Computed values

According to r2SCAN+rVV10, a (102) slab of SnIn3Br5 (P2_1/m) has a surface energy γ of 0.16 J/m².

According to r2SCAN+rVV10, a (311) slab of half-Heusler GaLiSi (remark: may be polar) has a surface energy γ of 1.12 J/m².

According to r²SCAN, a (100) slab of InNi4Ba (F-43m) has a surface energy γ of 0.59 J/m².

At the r²SCAN level, a (10-10) slab of InPt2La (P6_3/mmc) shows a surface energy γ of 1.19 J/m².